DFT results

When VF5 (space group Cc) (at 0.5 GPa) is calculated with HSE06+D3(BJ) (remark: without LO-TO splitting), the top optical phonon is 874 cm⁻¹.